At the r²SCAN level, Rh solute in MoP (space group P-6m2, #187) (rich limits from the elemental reference phases or the onset of spontaneous vacancy formation, neglecting secondary compound phases) (remark: this method missed its lab check; this route is in doubt) shows an activation energy for P-vacancy-mediated diffusion at equilibrium under Mo-rich conditions, referenced to the most stable site of 4.42 eV and an equilibrium activation energy for diffusion by the P vacancy mechanism, relative to its most stable site (P-rich limit) of 8.65 eV.